PBEsol predicts that Ga3N2P (Imm2) has a volume of 13.9 Å³ per atom.

HSE06 predicts that VAlO3 (P2_1/m) (remark: not the ground state) has a largest spin moment on one atom of 1.694 μB.